Calculated properties

Task: estimate the HSE06 ΔSCF on r²SCAN+rVV10 geometries result for a C atom (in C2H8HfInO3; bonded to 3 H and In; one of 2 alike) of the adsorbed product of the step Hf-O-H* + InMe3 → Hf-O-InMe2* + CH4 (earlier: HfCl4 binds at O-H and loses Cl as HCl, then H2O replaces the grafted group's Cl with OH, releasing HCl (three times)) on (101) surface of α-cristobalite SiO2 with a single-silanol density of 4.9 nm⁻² (0.61 nm⁻² coverage) (remark: its lab check passed, but had no case like this; the product may have lower forms).
Answer: C 1s binding energy (referenced to the vacuum level of the adsorbate-free surface, calibrated to one measured line) 289.45 eV